DFT results

orthorhombic NiAl₃ (nickel trialuminide) [#47], biaxially strained by +0.8% in the (001) plane by LDA => DOS within ~0.2 eV of EF 0.389 states/eV per atom, average Fermi velocity 7.788 10⁵ m/s, strain-induced change in total energy 0.999 meV atom⁻¹, mean biaxial stress (tension positive) 0.871 GPa
tetragonal HfZr₄N₄ (hafnium zirconium nitride) [#87] by r²SCAN => DOS within ~0.2 eV of EF 0.414 states/eV per atom
tetragonal Ni₂Ge (dinickel germanide) [#129] by r²SCAN => DOS within ~0.2 eV of EF 0.256 states/eV per atom
Sc2PSe [Pmmn], +0.75% biaxial strain in the (001) plane by r²SCAN => DOS within ~0.2 eV of EF 0.342 states/eV per atom, strain-induced change in total energy 1.408 meV atom⁻¹, mean biaxial stress (tension positive) 1.474 GPa
orthorhombic AuIr₂Lu₂YMg₃ [#38] by HSE06 => DOS within ~0.2 eV of EF 0.424 states/eV per atom
AlB2-type niobium diboride [#191], biaxially strained by +3.6% in the (101̄0) plane by LDA => DOS within ~0.2 eV of EF 0.366 states/eV per atom, average Fermi velocity 7.767 10⁵ m/s, strain-induced change in total energy 45.81 meV atom⁻¹, mean biaxial stress (tension positive) 21.31 GPa
Ru6PtNi2 [P-3m1], at 3 GPa by r²SCAN => DOS within ~0.2 eV of EF 1.213 states/eV per atom
RuCoAl2 [P4/mmm] by LDA+SOC => DOS within ~0.2 eV of EF 0.679 states/eV per atom
TaMnCu6 [P4/mmm] by HSE06 => DOS within ~0.2 eV of EF 0.316 states/eV per atom, spin polarization around the Fermi energy 20.36 %, max. atomic spin moment ms 4.097 Bohr magnetons
MgIrNiIn [F-43m] by r²SCAN => DOS within ~0.2 eV of EF 0.462 states/eV per atom, average Fermi velocity 5.147 10⁵ m/s, arithmetic mean of the Voigt and Reuss shear moduli 36.64 GPa, E_VRH 101.8 GPa, elastic stiffness constant C11 161.2 GPa, elastic stiffness constant C12 147.8 GPa
hexagonal PtNi₄In intermetallic [#187] by LDA (remark: doubtful: the smearing may have much effect on the result) => DOS within ~0.2 eV of EF 1.667 states/eV per atom, max. atomic spin moment ms 0.001 Bohr magnetons
monoclinic RbRuS₂ (rubidium ruthenium sulfide) [#15], at p = 3 GPa by TM (remark: doubtful: the average over energy may be far from the value at the Fermi level itself, and can even change the other way) => DOS within ~0.2 eV of EF 0.646 states/eV per atom